Calculated properties

## AgBr2K (P-3m1, No. 164), (10-10)-oriented surface, 7.3 Å film
HSE06@PBE results
calculated smallest direct gap: 3.670 eV

## NbP (I41md), (110) surface, 5.9 Å film
PBEsol results
work function: 3.89 eV

## Pb2Rh (I4/mcm, No. 140)
PBE results
lattice constant a: 6.799 Å
lattice constant c: 5.914 Å
observed: a = 6.664, c = 5.865 Å (C16 type)

## alpha-silver aluminum oxide, (11-20)-oriented surface, 4.4 Å film
PBE results
surface energy: 1.23 J/m²

## H2MnO2 (C2/m, No. 12)
rev-vdW-DF2 results
lattice constant a: 5.722 Å
lattice constant b: 3.317 Å
lattice constant c: 4.626 Å

## IrO4Ru (P-421m, No. 113), (100)-oriented surface, 8.9 Å film
LDA results
density of states within about 0.2 eV of the Fermi level: 0.785 states/eV per atom

## NbMoS2Se2 (P-6m2), neutral Mo-on-Nb antisite, 24-atom cell, from the pure elements
PET-OMat-S (machine-learned potential) results
remark: doubtful: it includes the strain energy of another functional's geometry
defect formation energy: 0.45 eV

## C2PdRb2 (P-3m1, No. 164), B_{C} defect, under -0.75% of biaxial strain in the (0001) plane, 1 in 12
PBE results
remark: doubtful
net spin moment of the cell: 1 μB

## CoOs5 (R32, No. 155)
PBEsol results
density: 20.95 g/cm³
mean distance to the nearest neighbour: 2.634 Å
lattice constant a: 4.655 Å
lattice constant c: 12.80 Å
mean distance from Os to its 12 nearest neighbours: 2.663 Å
mean distance from Co to its 12 nearest neighbours: 2.660 Å

## Al2InN4Sc (P3m1, No. 156), Vac_{N}[0] defect (next to 3 Al and 1 Sc), 32-atom cell, from the pure elements
r2SCAN results
defect formation energy: 5.05 eV

## ScCu2 (I4/mmm), Ag substituting for Cu, 1 in 18
PET-OMAD-S (machine-learned potential) results
substitution energy: 0.08 eV

## SbPbAsO6 (P312)
PBE results
lowest optical phonon at the zone centre (negative if imaginary): 72.94 cm⁻¹